NaSbF6 [Fm-3m], -1.5% uniaxial strain along [111]
functional: DFT (r2SCAN)
effective mass of electrons: 0.89 mₑ

fluorite-type CoSi2, -3% strain along the [001] axis, no transverse cell relaxation
functional: RPBE
density of states N(E) averaged over approximately EF ± 0.2 eV: 0.344 states/eV per atom
average Fermi velocity: 7.381 10⁵ m/s
free-carrier plasma energy averaged over all directions: 6.409 eV
ħω_p,ab: 6.478 eV
intraband plasma frequency ωp (E ∥ c): 6.267 eV
mean ρ0 × λ over crystal directions: 9.246 10⁻¹⁶ Ω m²
lab value: unstrained CoSi2 (Fm-3m): plasma energy 5.8 eV (optical)

Sr-Ga compound SrGa4 [Fmmm]
functional: DFT-PBEsol
B0: 57 GPa

SiPt [Pmma]
functional: DFT-PBEsol
density of states N(E) averaged over approximately EF ± 0.2 eV: 0.369 states/eV per atom

CdIrSi3 (cadmium iridium silicide) [I4mm]
functional: DFT-PBEsol
ρ0λ along c: 17.09 10⁻¹⁶ Ω m²

Zn2SeTe [P-4m2]
functional: DFT-PBEsol
lowest zone-centre optic mode frequency (negative when imaginary): 56.88 1/cm
orientation-averaged phonon thermal conductivity at 300 K: 12.45 W m⁻¹ K⁻¹
κL (⊥ c, 300 K): 12.62 W m⁻¹ K⁻¹
c-axis component of the lattice thermal conductivity tensor at 300 K: 12.10 W m⁻¹ K⁻¹
isotopically pure lattice thermal conductivity κ_pure at 300 K, averaged over x, y and z: 12.92 W m⁻¹ K⁻¹

NaInSe2 (sodium indium selenide) [R-3m], (0001)-plane biaxial strain: +1.2%
functional: PBE+rVV10L
strain energy: 2.007 meV/atom
mean in-plane stress (negative in compression): 1.110 GPa

Co2ZrSi2 (cobalt zirconium silicide) [Fmmm]
functional: PET-OMAD-S (machine-learned potential)
modulus of rigidity (Hill average): 106.6 GPa
modulus of elasticity (Hill average): 267.5 GPa
maximum phonon frequency at Γ (simulation cell): 505.3 1/cm
Poisson's ratio from the Hill-averaged bulk and shear moduli: 0.255
longitudinal acoustic velocity (polycrystalline average): 6.953 km/s
polycrystalline transverse sound velocity: 3.987 km/s

YScGaN3 (yttrium scandium gallium nitride) [P3m1], fixed YScInN3 cell
functional: WC
harmonic mean of the directional hole effective masses: 0.593 mₑ

α-Hf
functional: DFT (r2SCAN)
lowest zone-centre optic mode frequency (negative when imaginary): 87.64 1/cm

Ag-Cu-In compound Ag2CuIn [P-6m2]
functional: r2SCAN+D3(BJ)
density of states N(E) averaged over approximately EF ± 0.2 eV: 0.246 states/eV per atom
average Fermi velocity: 11.15 10⁵ m/s

zinc-blende CdTe, -3% strain along the [111] axis, no transverse cell relaxation
functional: DFT-PBE
harmonic mean of the directional hole effective masses: 0.175 mₑ
lab value: unstrained CdTe (zincblende, F-43m): hole mass 0.66 m_e (77 K)